First-principles data

[r2SCAN] NaMnH3 (space group Pm-3m, No. 221): volume = 9.9 Å³ per atom
[HSE06] silicon nitride imide (space group Cmc2_1, No. 36): energy of formation = -1.02 eV per atom
[HSE06] LuAgSe2 (space group R-3m): theoretical band gap = 2.13 eV
[r2SCAN+U+rVV10] Na2CrF4 (space group P21/c): density = 3.33 g/cm³, energy above competing phases = 71 meV/atom
[r2SCAN] antiperovskite Sc3SnC: volume = 18.5 Å³ per atom
[r2SCAN] LiEuBi (space group Pnma, No. 62): volume = 27.6 Å³ per atom
[r2SCAN+rVV10] KBF2(OH)2 (space group Fdd2, No. 43): volume = 11.1 Å³ per atom
[r2SCAN+U] Cs2CuCrCl6 (space group Fm-3m, No. 225): density = 3.98 g/cm³, energy above competing phases = 47 meV/atom
[PBE] Ba2MnAs2 (space group Ibam): largest atomic moment = 3.65 μB, magnetisation = 0.00 T, lead of parallel spins over the best other order = -271 meV per magnetic atom
[r2SCAN] CeCo2Ge2 (space group I4/mmm, No. 139): energy of formation = -0.54 eV per atom
[r2SCAN+rVV10] SbTe2 (space group C2/m, No. 12): energy above competing phases = 38 meV/atom, states at Fermi level = 0.14 per eV per atom
[HSE06] LiCaAs (space group Pnma, No. 62): theoretical least direct gap = 1.80 eV
[PBE] Sr2MnP2 (space group Ibam, No. 72): largest atomic moment = 3.33 μB, magnetisation = 0.00 T, lead of parallel spins over the best other order = -430 meV per magnetic atom
[r2SCAN] VFeB2 (space group Amm2, No. 38): density = 6.22 g/cm³, energy above competing phases = 66 meV/atom, cohesive energy = 5.98 eV/atom, states at Fermi level = 0.46 per eV per atom
[r2SCAN] Ca2ReTcO6 (space group R-3, No. 148): volume = 11.7 Å³ per atom
[an optimally tuned hybrid (PBE-based, with a spin-orbit correction)] matlockite-type bismuth oxyiodide: theoretical excess of the least direct gap over the band gap, by the optimally tuned hybrid = 0.09 eV